With r2SCAN, we obtain for Nb$_{3}$Ni$_{4}$Ge$_{4}$ (space group Immm, orthorhombic) an average QTAIM atomic volume of Nb of 14.4 Å3, an average QTAIM atomic volume of Ni of 12.1 Å3 and an average QTAIM atomic volume of Ge of 15.6 Å3. Calculations on Tl2Ba3PuO9 (space group P-3m1) with r2SCAN yield an in-plane (ab) electron effective mass of 0.66 mₑ and a c-axis electron effective mass of 0.75 mₑ. With r2SCAN, we obtain for La3AcZr4O14 (space group R-3m) a convex hull distance ΔE$_{hull}$ of 0.0 meV atom⁻¹, an atomisation energy per atom of 7.33 eV/atom, a calculated density of 6.39 g/cm^3 and a SOC-corrected formation energy of -3.793 eV/atom. With r2SCAN+rVV10, we obtain for K$_{3}$PaPu$_{2}$S$_{6}$ (space group C2/m, monoclinic) a ΔH$_{f}$ of -1.92 eV/atom. With r2SCAN+U shifted to the HSE06 gap, we obtain for KFe(SO4)2 (space group P-3) an E$_{onset}$ (direct absorption, α = 1/μm) of 3.83 eV, a theoretical excess of the optical onset over the energy gap of 0.10 eV, an E$_{onset}$ (direct absorption, α = 10/μm) of 3.90 eV, a direct absorption coefficient at 589 nm of 0.00 per μm and a photovoltaic efficiency limit of a 0.5 μm film from direct optical transitions of 0.3 %. Calculations on Ti4IrS8 (space group C2/m) with r2SCAN yield an average QTAIM atomic volume of Ti of 9.0 Å3, an average QTAIM atomic volume of Ir of 15.6 Å3 and an average QTAIM atomic volume of S of 22.2 Å3. With r2SCAN+rVV10, we obtain for Ta$_{3}$SCl$_{7}$ (space group Cm, monoclinic) a cohesive energy including spin-orbit coupling of 4.81 eV/atom. With r2SCAN, we obtain for CaRh$_{2}$Ga$_{3}$ (space group P6/mmm, hexagonal) a shortest Rh–Ga bond length of 2.54 Å and a shortest Ca–Rh bond length of 2.98 Å.